| compound | symmetry | case | functional | remark | result |
|---|---|---|---|---|---|
| TiIr3 | P63/mmc | (0001) surface, 8.8 Å film | HSE | - | density of states N(E) averaged over approximately E$_F$ ± 0.2 eV 0.680 states/eV per atom |
| Li$_8$Pb$_3$ | C2/m, no. 12 | - | HISS | - | calculated bandgap energy 0.00 eV |
| Sr$_2$P | R$\bar{3}$m, no. 166 | - | GGA-PBEsol | - | formation enthalpy -0.86 eV per atom |
| Ti6Ir7Al16 | Fm-3m | Zn substituting for Al (13-fold site), 1 in 16 | DFT-LDA | doubtful | density of states N(E) averaged over approximately E$_F$ ± 0.4 eV 0.604 states/eV per atom |
| La$_2$Au$_3$Al$_4$Ge | C222, no. 21 | - | HISS | - | density of states N(E) averaged over approximately E$_F$ ± 0.4 eV 0.296 states/eV per atom |
| ScTaFe$_4$ | F$\bar{4}$3m, no. 216 | Hf atom occupying a Ta lattice site (Hf$_{Ta}$), 1 in 4 | r²SCAN | - | lattice parameter a 6.965 Å; avg. dopant–NN distance (16 neighbors) 2.935 Å; atomic volume change ΔΩ/Ω$_0$ 1.069 % |
| Pt$_2$GeSi$_2$ | P2$_1$/m, no. 11 | - | GGA-PBEsol | - | lattice parameter a 5.968 Å; lattice parameter b 3.602 Å; length of lattice vector c 7.870 Å; theoretical density 10.20 g/cm3; avg. NN distance r$_{NN}$ 2.410 Å; angle between the a and c axes of the conventional cell 92.52 ° |
| SrYAgSTe$_2$ | Cmcm, no. 63 | neutral Ag-on-Y antisite defect (Ag$_{Y}$), 36-atom cell | r2SCAN+D3(BJ)-ATM | - | calculated largest energy gap near the Fermi level 1.083 eV; calculated energy gap between occupied and unoccupied states 0.000 eV |
| (010) Y$_3$CoTe surface | P2$_1$/m, no. 11 | 3.9 Å film | r²SCAN | - | density of states N(E) averaged over approximately E$_F$ ± 0.2 eV 0.866 states/eV per atom |
| Ba2ScAsO6 | Fm-3m | Sn substituting for As, 1 in 4 | SCAN+rVV10 | doubtful | total spin moment m$_s$ of the cell 0.325 Bohr magnetons; maximum site-projected spin moment 0.028 Bohr magnetons |
| Pt$_3$Ag$_2$ | I4/mmm, no. 139 | - | GAM | doubtful: it includes the strain energy of another functional's geometry | formation enthalpy 0.05 eV per atom |
| Sc$_5$Si$_2$Bi | Fmmm, no. 69 | neutral Si-on-Bi antisite defect (Si$_{Bi}$), 32-atom cell, from the pure elements | r²SCAN | - | defect formation enthalpy ΔH$_f$ 0.12 eV |
| Nb$_2$W$_2$Mo | Fmm2, no. 42 | - | GGA-PBEsol | - | density of states N(E) averaged over approximately E$_F$ ± 0.2 eV 0.534 states/eV per atom; Hill shear modulus 104.0 GPa; polycrystalline Young's modulus (Hill) 274.0 GPa; isotropic Poisson ratio (VRH) 0.318; longitudinal wave velocity of the polycrystalline aggregate 5.419 km/s; polycrystalline shear wave velocity 2.800 km/s |
| ZrAu$_6$Ag | C2/m, no. 12 | - | r²SCAN | - | lattice parameter a 9.201 Å; lattice parameter b 4.164 Å; length of lattice vector c 8.438 Å |
| NbVMo$_6$ | P4/mmm, no. 123 | W atom occupying a Mo lattice site (W$_{Mo}$) (site 2 of 3), 1 in 24 | GGA-PBEsol | - | ΔE$_{sub}$ -0.06 eV |
| (100) Ga$_6$Sn surface | P4/nbm, no. 125 | 8.6 Å film | GGA-PBEsol | - | surface energy per unit area 0.67 J/m² |
| Sc$_2$NbSi$_2$ | P4/mbm, no. 127 | W atom occupying a Nb lattice site (W$_{Nb}$), 1 in 6 | PET-OMat-S (machine-learned potential) | - | ΔE$_{sub}$ 0.50 eV |
| ordered Ga$_{0.5}$Al$_{0.5}$P$_{0.75}$Sb$_{0.25}$ | P3m1, no. 156 | neutral Sb vacancy (V$_{Sb}$), 32-atom cell, from the pure elements | GGA-PBEsol | doubtful | defect formation enthalpy ΔH$_f$ 1.73 eV |
| (100) Rh$_3$Pt surface | I4/mmm, no. 139 | 3.8 Å film | r²SCAN | - | density of states N(E) averaged over approximately E$_F$ ± 0.2 eV 2.059 states/eV per atom |
| KScSe2 | R3m | (11-20) surface, 9.8 Å film | mBEEF | doubtful: it includes the strain energy of another functional's geometry | surface energy per unit area 0.51 J/m² |
| (100) ReCr$_2$O$_6$ surface | P4$_2$/mnm, no. 136 | 9.0 Å film | HSE | - | IP 6.72 eV |
| δ′-Ti2N | I41/amd | Bi substituting for Ti, 1 in 20 | r2SCAN-L | - | density of states N(E) averaged over approximately E$_F$ ± 0.4 eV 0.591 states/eV per atom |
| Ti$_4$AlSb | C2/m, no. 12 | - | GGA-PBEsol | - | θ$_D$ from the mean sound velocity 443.0 K |
| (100) Pd$_6$ZnSi surface | I4/mmm, no. 139 | 4.0 Å film | r2SCAN+rVV10 | doubtful: it includes the strain energy of another functional's geometry | surface energy per unit area 1.65 J/m² |
| (110) Ag$_9$Cu surface | P4/m, no. 83 | 13.5 Å film | r2SCAN+D3(BJ)-ATM+SOC | - | vacuum work function 4.04 eV |
| La$_2$RuSi | R3m, no. 160 | - | DFT-LDA | doubtful: it includes the strain energy of another functional's geometry | formation enthalpy -0.45 eV per atom |
| Nb$_2$MoReS$_8$ | Imm2, no. 44 | Se atom occupying a S lattice site (Se$_{S}$) (site 3 of 4), 1 in 16 | r2SCAN+D3(BJ) | - | lattice parameter a 3.289 Å; lattice parameter b 24.16 Å; length of lattice vector c 5.633 Å; avg. dopant–NN distance (3 neighbors) 2.588 Å; atomic volume change ΔΩ/Ω$_0$ 1.218 % |
| Ge$_7$SSe$_2$Te$_4$ | Cm, no. 8 | neutral Ge vacancy (V$_{Ge}$) (site 4 of 7), 42-atom cell, from the pure elements | r2SCAN+SOC | doubtful: it includes the strain energy of another functional's geometry | defect formation enthalpy ΔH$_f$ 0.07 eV |
| Bi4Ta2O11 | P-1 | Ru substituting for Ta (site 2 of 2), 1 in 4 | HSE | - | calculated largest energy gap near the Fermi level 2.099 eV; calculated energy gap between occupied and unoccupied states 2.099 eV; total spin moment m$_s$ of the cell 3 Bohr magnetons |
| (10$\bar{1}$0) RhCo$_3$Pt$_2$ surface | P$\bar{3}$m1, no. 164 | 4.6 Å film | GGA-PBEsol | - | calculated bandgap energy 0.00 eV |
| (11$\bar{2}$0) NaRhS$_2$ surface | P$\bar{3}$m1, no. 164 | 9.0 Å film | mTASK | - | conduction band minimum below the vacuum level 3.62 eV |
| Ba$_2$AuP | R3m, no. 160 | - | HSE | - | calculated largest energy gap near the Fermi level 1.365 eV; calculated energy gap between occupied and unoccupied states 1.365 eV |